{"compound": "tetragonal strontium titanate", "system": "Hᵢ-Va_{Ti} associate, charge -3, atom: O with 1 H at 0.98 Å, 1 Ti at 2.02 Å and 4 Sr at 2.56 to 2.85 Å, 1.0 Å from the defect", "method": "DFT (r2SCAN)", "ground-state partial charge on oxygen from Bader analysis [e]": -1.43, "Δq_Bader(O) relative to the pristine bulk [e]": -0.12}